Simulation summary

[DFT-PBE] HfZr3O8 (I-42m), neutral Hf-on-Zr antisite (site 2 of 2), 24-atom cell: calculated widest DOS gap near the Fermi level E_F = 4.330 eV, calculated energy separation between the highest filled and lowest empty states = 4.330 eV
[DFT-PBE] trigonal Ga4SeS3 (P3m1), neutral S-site vacancy (VS) (site 2 of 3), -0.8% biaxial strain in the (0001) plane, 32-atom supercell: calculated widest DOS gap near the Fermi level E_F = 0.494 eV, calculated energy separation between the highest filled and lowest empty states = 0.494 eV
[DFT-PBEsol] triclinic PbSnTe2 (P-1), neutral Pb-site vacancy (VPb), periodic cell with 32 atoms: calculated widest DOS gap near the Fermi level E_F = 0.521 eV, calculated energy separation between the highest filled and lowest empty states = 0.000 eV
[mBJ] rhombohedral InAlS3 (R32): calculated widest DOS gap near the Fermi level E_F = 2.378 eV, calculated energy separation between the highest filled and lowest empty states = 2.378 eV
[HSE06@PBE] monoclinic GeSi2N4 (Pm), C replacing N (CN) (site 4 of 8), sublattice concentration 1/16: calculated widest DOS gap near the Fermi level E_F = 2.416 eV, calculated energy separation between the highest filled and lowest empty states = 1.962 eV, total magnetization of the cell = 1 Bohr magnetons, max. atomic spin moment m_s = 0.234 Bohr magnetons
[DFT-r2SCAN] MoTe2, As substituting for Te in a sheet, 4.17% As: calculated widest DOS gap near the Fermi level E_F = 1.122 eV, calculated energy separation between the highest filled and lowest empty states = 0.000 eV
[DFT-PBE] tetragonal Ca3BN3 (P4/mmm), neutral Ca-site vacancy (VCa) (6-fold site), periodic cell with 28 atoms (remark: doubtful: the moment doesn't fit the electron count, so bands are partly filled on this k-mesh): calculated widest DOS gap near the Fermi level E_F = 0.879 eV, calculated energy separation between the highest filled and lowest empty states = 0.000 eV
[DFT-HSE06] rhombohedral Sc2InAlO6 (R3), neutral In-site vacancy (VIn), periodic cell with 40 atoms: calculated widest DOS gap near the Fermi level E_F = 3.407 eV, calculated energy separation between the highest filled and lowest empty states = 1.988 eV, total magnetization of the cell = 3 Bohr magnetons, max. atomic spin moment m_s = 0.592 Bohr magnetons